Computed values

At the HSE06 level, a selenium atom occupying a nitrogen lattice site (next to 2 Ti and 2 Zr) in ZrTi2N4 (Cmcm) (1 in every 24 substituted) shows a N(E) within ~0.4 eV of E_F of 0.051 states/eV per atom. According to rev-vdW-DF2, a scandium atom occupying a zirconium lattice site in cubic ZrC (1 in every 16 substituted) has a N(E) within ~0.4 eV of E_F of 0.175 states/eV per atom.